Calculated properties

Compound	Space group	System	Theory	Remark	Result
NpH3	P-3m1	Sr substituting for Np, 1 in 12	DFT (PBEsol)	-	density of states within about 0.4 eV of the Fermi energy 1.011 states/eV per atom; spin polarisation of the electronic states near the Fermi level 9.31 %; net magnetic moment of the simulation cell (spin only) 4.325 μB; largest atomic spin magnetic moment 2.802 μB
MgSc2Ru4Al	P4/mmm, tetragonal	neutral vacancy on the Al sublattice (V(Al)), 32-atom host supercell	WC	-	density of states within about 0.4 eV of the Fermi energy 0.827 states/eV per atom
Si2CGe	Cm, monoclinic	neutral vacancy on the Si sublattice (V(Si)) (site 8 of 8), 48-atom host supercell	r²SCAN+SOC	-	density of states within about 0.4 eV of the Fermi energy 0.140 states/eV per atom
WMo2VS8	P-6m2, hexagonal	-	HSE06+D3(BJ)	-	density of states within about 0.4 eV of the Fermi energy 0.036 states/eV per atom; spin polarisation of the electronic states near the Fermi level 0.98 %; largest atomic spin magnetic moment 1.086 μB
Zr2Pt3Se10	P-3m1, trigonal	neutral vacancy on the Zr sublattice (V(Zr)), 45-atom host supercell	r²SCAN+D3(BJ)	-	density of states within about 0.4 eV of the Fermi energy 0.297 states/eV per atom
SrMo6S8	R-3	Br substituting for S (3-fold site), 1 in 16	HISS	-	density of states within about 0.4 eV of the Fermi energy 0.308 states/eV per atom
Y2HfPt3Si4	P-4m2, tetragonal	Ni-on-Pt substitution (Ni(Pt)) (8-fold site), 1 of 9 replaced	BLYP	-	density of states within about 0.4 eV of the Fermi energy 0.375 states/eV per atom
RhPdCuIn	F-43m, cubic	neutral vacancy on the Pd sublattice (V(Pd)), 32-atom host supercell	DFT-LDA	-	density of states within about 0.4 eV of the Fermi energy 0.362 states/eV per atom
AgCu2TiS4	I-42m, tetragonal	Cl-on-S substitution (Cl(S)), 1 of 16 replaced	optPBE-vdW	-	density of states within about 0.4 eV of the Fermi energy 0.602 states/eV per atom
Sr3V2O5H2	Immm, orthorhombic	-	DFT (PBEsol)	not the ground state	density of states within about 0.4 eV of the Fermi energy 0.389 states/eV per atom; spin polarisation of the electronic states near the Fermi level 55.68 %; shear modulus (VRH average) 69.90 GPa; Young's modulus (Voigt–Reuss–Hill average) 175.0 GPa; largest atomic spin magnetic moment 1.261 μB; Poisson's ratio (Hill) 0.251
Y3PtAl3Ge2	P-62m	neutral Pt interstitial, 27-atom cell	r²SCAN+rVV10	-	density of states within about 0.4 eV of the Fermi energy 0.352 states/eV per atom
Mn2Fe3Co4Ni3	Cm, monoclinic	-	SOGGA	doubtful	density of states within about 0.4 eV of the Fermi energy 1.358 states/eV per atom; spin polarisation of the electronic states near the Fermi level -12.36 %; largest atomic spin magnetic moment 2.272 μB
CaRhGe3	I4mm, tetragonal	Cd-on-Ca substitution (Cd(Ca)), 1 of 5 replaced	rMS-RPBEl	-	density of states within about 0.4 eV of the Fermi energy 0.367 states/eV per atom
SrCuMnSe3	P21/m, monoclinic	neutral vacancy on the Sr sublattice (V(Sr)), 24-atom host supercell	r2SCAN meta-GGA	-	density of states within about 0.4 eV of the Fermi energy 0.448 states/eV per atom; spin polarisation of the electronic states near the Fermi level 70.35 %; net magnetic moment of the simulation cell (spin only) 14.23 μB; largest atomic spin magnetic moment 4.094 μB
TaZnAl2	P4/mmm, tetragonal	-	HSE06 hybrid DFT	-	density of states within about 0.4 eV of the Fermi energy 0.325 states/eV per atom
Ta2MoZn	P4/mmm, tetragonal	-	r²SCAN+SOC	-	density of states within about 0.4 eV of the Fermi energy 0.443 states/eV per atom
Ta5Mo	P-3m1	W substituting for Mo, 1 in 6	r2SCAN meta-GGA	-	density of states within about 0.4 eV of the Fermi energy 1.069 states/eV per atom
Y9Cu2Pd22Au3	P1, triclinic	mid pair	SG4	-	density of states within about 0.4 eV of the Fermi energy 0.461 states/eV per atom
Pt5Pd	P4/mmm	-	GAM	-	density of states within about 0.4 eV of the Fermi energy 1.656 states/eV per atom
SrRhNiGa2	I-4m2, tetragonal	-	r2SCAN meta-GGA	-	density of states within about 0.4 eV of the Fermi energy 0.430 states/eV per atom
Mg3Sc12Zr	P4/mmm, tetragonal	Hf-on-Sc substitution (Hf(Sc)) (site 2 of 5), 1 of 24 replaced	optB88-vdW	-	density of states within about 0.4 eV of the Fermi energy 1.628 states/eV per atom
Ti3Zn3N	Fd-3m	Hf substituting for Ti, 1 in 12	HSE06 hybrid DFT	-	density of states within about 0.4 eV of the Fermi energy 0.505 states/eV per atom
CaRh2Al2	P4/nmm, tetragonal	neutral vacancy on the Al sublattice (V(Al)) (5-fold site), 30-atom host supercell	DFT (PBEsol)	-	density of states within about 0.4 eV of the Fermi energy 0.419 states/eV per atom
EuNiSi2	Cmcm, orthorhombic	Sr-on-Eu substitution (Sr(Eu)), 1 of 8 replaced	DFT (PBEsol)	not the ground state	density of states within about 0.4 eV of the Fermi energy 1.653 states/eV per atom; spin polarisation of the electronic states near the Fermi level 74.14 %; net magnetic moment of the simulation cell (spin only) 46.87 μB; largest atomic spin magnetic moment 6.590 μB